[N12] Ru4NiGe5 (space group C2/m): enthalpy of formation = -0.4 eV per atom
[DFT (PBEsol)] Ti2W2CoAl7 (space group Imm2): enthalpy of formation = -0.2 eV per atom
[HSE06 hybrid DFT] AgAlS2 (space group Ama2): enthalpy of formation = -0.8 eV per atom
[AM05] MnLa2C2 (space group I4/mmm) (remark: doubtful: it includes the strain energy of another functional's geometry): enthalpy of formation = 0.1 eV per atom
[HSE06 hybrid DFT] Ru13Ir3 (space group P4/mmm) (remark: doubtful: it includes the strain energy of another functional's geometry): enthalpy of formation = 0.4 eV per atom
[HSE06 hybrid DFT] SrMgO2 (space group Cmcm) (remark: doubtful: it includes the strain energy of another functional's geometry): enthalpy of formation = -2.7 eV per atom
[vdW-DF2] Rb2AgNbO4 (space group I-42m): enthalpy of formation = -2.2 eV per atom
[mBEEF] HfMoNiGa5 (space group Pmm2) (remark: doubtful: it includes the strain energy of another functional's geometry): enthalpy of formation = -0.3 eV per atom
[DFT-LDA] SrAg2Te2 (space group C2/c) (remark: doubtful: it includes the strain energy of another functional's geometry): enthalpy of formation = -0.6 eV per atom
[r2SCAN+rVV10] LaSn (space group Pm-3m): enthalpy of formation = -0.8 eV per atom
[SevenNet-0 (machine-learned potential)] MnCo4Pd (space group P2/m): enthalpy of formation = 0.0 eV per atom
[SevenNet-0 (machine-learned potential)] YAuPb (space group P63/mmc) (remark: doubtful: it relaxed to a cell whose proportions differ from the given one's by over 8%): enthalpy of formation = -0.6 eV per atom
[LAK] TaV2Cr4Mo (space group Pmmm) (remark: doubtful: it includes the strain energy of another functional's geometry): enthalpy of formation = 0.3 eV per atom
[RPA@r2SCAN] WCoNiCu (space group Pmmm) (remark: doubtful: it includes the strain energy of another functional's geometry): enthalpy of formation = 0.3 eV per atom
[RPA@r2SCAN] V2CrRuN4 (space group P3m1): enthalpy of formation = -0.5 eV per atom
[r2SCAN meta-GGA] Y3Ru4Sb (space group R-3m): enthalpy of formation = -0.4 eV per atom